Calculated properties

compound, system, theory, remark, shortest edge of the pseudocubic cell [Å], middle edge of the pseudocubic cell [Å], longest edge of the pseudocubic cell [Å]
Gd-doped monoclinic Hf0.5Zr0.5O2 (P21/c) with Gd on 6.25% of cation sites and charge-compensating vacancies on 1.56% of O sites, "cell and ions relaxed to zero stress, single Hf15Zr15Gd2O63 SQS cell", r²SCAN, not checked against measurements, 5.173, 5.213, 5.344